[MACE-MPA-0 (machine-learned potential)] InBi2Te4 (space group Pbam) (remark: doubtful: it relaxed to a cell whose proportions differ from the given one's by over 8%): lowest zone-center optical phonon frequency (negative if imaginary) = 13.37 cm-1
[r2SCAN meta-GGA] TaV5Nb (space group P-1), under 20 GPa: volume = 13 Å³/atom